NH-terminated TiN(111) (1 ML of NH on the sites of the next N layer), Cl atom (bonded to Al; accepting 2 H bonds from N) of intact adsorbed AlMe2Cl, coverage 1.08 per nm² by r²SCAN on r²SCAN+rVV10 geometries (remark: an idealized termination; a bond of the surface opens) -> ground-state q_Bader(Cl) -0.82 e
bare Ir(111), Cl atom (in Cl3W; bonded to W, and to Ir of the surface; one of 2 alike) of the adsorbed product of the step WCl4* → WCl3* + Cl* (earlier: WCl5 dissociates at its bond to Cl), coverage 0.98 per nm² by r²SCAN on r²SCAN+rVV10 geometries (remark: the product may have lower forms) -> ground-state q_Bader(Cl) -0.43 e, Bader charge of Cl with the core hole (hole charge included) 0.01 e, increase in the adsorbate's Bader electron population with the core hole (an overestimate of the charge transfer) 0.77
hydroxylated α-cristobalite SiO2(101) (single silanols, 4.9 OH/nm²), Cl atom (in Cl2H2O2V; bonded to V) of the adsorbed product of the step O-VOCl2* + H2O → O-VCl2(OH)2* (earlier: VOCl3 binds at O-H and loses Cl as HCl), coverage 0.61 per nm² by r²SCAN on r²SCAN+rVV10 geometries (remark: the product may have lower forms) -> ground-state q_Bader(Cl) -0.38 e, Bader charge of Cl with the core hole (hole charge included) 0.16 e, increase in the adsorbate's Bader electron population with the core hole (an overestimate of the charge transfer) 0.23